DFT results

crystal & symmetry & system & method & remark & result \\
\hline
AlB2-type CrB2 & - & Al(Cr), Al doping level: 25% & optB88-vdW & - & density of states N(E) averaged over approximately EF ± 0.4 eV 0.447 states/eV per atom; spin polarization near EF 30.73 %; net spin magnetic moment per cell 4.292 μB; largest atomic spin magnetic moment 1.479 μB \\
intermetallic Mg4Pt5Al & P4/mmm & Zn(Al), 1 out of 4 & r²SCAN+SOC & - & density of states N(E) averaged over approximately EF ± 0.4 eV 0.236 states/eV per atom \\
intermetallic Mg2Au4Sn & C2/m & V(Au) (q = 0) (next to 8 Au and 6 Mg), 42-atom simulation cell, with respect to the elemental phases & SevenNet-l3i5 (machine-learned potential) & - & formation energy 0.54 eV \\
Cs2SnCl4Br2 & I4/mmm & (100) surface, 7.5 Å film & DFT-LDA & doubtful: it includes the strain energy of another functional's geometry & surface energy σ 0.15 J m⁻² \\
Ir3Si2 & P-3m1 & (11-20) surface, 7.9 Å film & DFT (r2SCAN) & - & WF 5.11 eV \\
intermetallic TiPt6Zn & P4/mmm & - & MS-B86bl & - & density of states N(E) averaged over approximately EF ± 0.4 eV 0.560 states/eV per atom \\
Mo3WSTe7 & P1 & - & r²SCAN+rVV10 & - & a-axis lattice constant 3.493 angstrom; unit-cell parameter b 6.042 angstrom; c 14.53 angstrom \\
Mo4Sc4B3C3 & P-1 & - & hybrid DFT (HSE06) & - & E_f -0.38 eV atom⁻¹ \\